Simulation summary

At the DFT-PBEsol level, the Ba_Sr defect in O6 Sr2 Ti1 Zr1 in C2/m (1 in 6) shows a theoretical widest band gap in the vicinity of the Fermi level of 2.628 eV and a theoretical energy gap between occupied and unoccupied states of 2.628 eV.
At the DD-RSH-CAM level, aluminium nitride shows a theoretical widest band gap in the vicinity of the Fermi level of 6.508 eV and a theoretical energy gap between occupied and unoccupied states of 6.508 eV. When it is measured, the band gap is 6.2 eV (2H, direct).
According to DD-r²SCANH, the S_i^0 defect in Mg3 S8 Zn5 in P3m1 (48-atom cell) has a theoretical widest band gap in the vicinity of the Fermi level of 3.420 eV and a theoretical energy gap between occupied and unoccupied states of 3.420 eV.
According to B3LYP, As1 Ca1 Mn2 N1 in Cmcm has a theoretical widest band gap in the vicinity of the Fermi level of 1.867 eV, a theoretical energy gap between occupied and unoccupied states of 1.867 eV and a largest single-site spin moment (m_max) of 3.504 μ_B.
At the r²SCAN+rVV10 level, Ba substituting for Cs in CsPbAs in Cm (1 in 12) shows a theoretical widest band gap in the vicinity of the Fermi level of 0.653 eV and a theoretical energy gap between occupied and unoccupied states of 0.000 eV.
At the hybrid DFT (HSE06) level, Sc substituting for Y in NaYPO4F in C2/m (1 in 4) shows a theoretical widest band gap in the vicinity of the Fermi level of 6.520 eV and a theoretical energy gap between occupied and unoccupied states of 6.520 eV.
At the HSE06@PBE level, Al1 Ga1 In4 P6 in P3m1 shows a theoretical widest band gap in the vicinity of the Fermi level of 1.399 eV and a theoretical energy gap between occupied and unoccupied states of 1.399 eV.
According to optB88-vdW, the Te_I defect in Br1 I2 Li3 in Imm2 (1 in 18) has a theoretical widest band gap in the vicinity of the Fermi level of 3.367 eV and a theoretical energy gap between occupied and unoccupied states of 0.258 eV.
According to hybrid DFT (HSE06), a neutral Cu interstitial in Ge7S2Se2Te3 in Cm (56-atom cell) has a theoretical widest band gap in the vicinity of the Fermi level of 0.451 eV and a theoretical energy gap between occupied and unoccupied states of 0.000 eV.
According to DFT (r2SCAN), the Hf_Bi defect in Bi1 I1 Mn1 Se2 in C2/m (1 in 6) (remark: not the ground state) has a theoretical widest band gap in the vicinity of the Fermi level of 1.056 eV and a theoretical energy gap between occupied and unoccupied states of 0.087 eV.
At the hybrid DFT (HSE06) level, the Al_Zn defect (next to 3 S and 1 Se) in S2 Se1 Te1 Zn4 in Pm (under -2.4% of biaxial strain in the (001) plane ({10-10} on the underlying hexagonal axes), 6.25% Al) shows a theoretical widest band gap in the vicinity of the Fermi level of 1.313 eV and a theoretical energy gap between occupied and unoccupied states of 0.000 eV.
According to HISS, a neutral Au vacancy in Sr4AuN2I in R-3m (32-atom cell) has a theoretical widest band gap in the vicinity of the Fermi level of 1.190 eV, a total magnetization of the cell of 1 μ_B and a largest single-site spin moment (m_max) of 0.046 μ_B.
According to DFT (LDA), the P_Se defect in Mg1 Pb2 S2 Se1 in I4/mmm (1 in 5) has a theoretical widest band gap in the vicinity of the Fermi level of 0.875 eV and a theoretical energy gap between occupied and unoccupied states of 0.000 eV.
According to RS-DDH, CuAlTe2 in I-42d has a theoretical widest band gap in the vicinity of the Fermi level of 1.937 eV and a theoretical energy gap between occupied and unoccupied states of 1.937 eV. In the lab, it shows a band gap of 2.06 eV.
According to HISS, the Cl_S defect in Ag2 Mg1 S4 Sn1 in P-42m (1 in 16) has a theoretical widest band gap in the vicinity of the Fermi level of 1.172 eV, a theoretical energy gap between occupied and unoccupied states of 1.172 eV, a total magnetization of the cell of 1 μ_B and a largest single-site spin moment (m_max) of 0.215 μ_B.
At the hybrid DFT (HSE06) level, the Sr_Rb defect in Cr2 Ga1 O8 Rb1 in C2/m (1 in 4) shows a theoretical widest band gap in the vicinity of the Fermi level of 2.550 eV, a theoretical energy gap between occupied and unoccupied states of 0.480 eV, a total magnetization of the cell of 1 μ_B and a largest single-site spin moment (m_max) of 0.461 μ_B.